Calculated properties

Crystal	Symmetry	Functional	Result
Cs3YF7	Cm	r2SCAN meta-GGA	average Bader charge of Cs 0.93 e; average Bader charge of Y 2.37 e; average Bader charge of F -0.74 e
CeAgBr6	P-1	r2SCAN+rVV10	average Bader charge of Ag 0.62 e; average Bader charge of Ce 2.02 e; average Bader charge of Br -0.44 e
C4H12FNO4Os	Aem2	r2SCAN+rVV10	average Bader charge of N -1.06 e; average Bader charge of H 0.09 e; average Bader charge of Os 2.90 e; average Bader charge of C 0.22 e; average Bader charge of O -0.77 e; average Bader charge of F -0.76 e
FrSrSb	P4/nmm, tetragonal	r2SCAN+rVV10	average Bader charge of Fr 0.67 e; average Bader charge of Sr 1.35 e; average Bader charge of Sb -2.02 e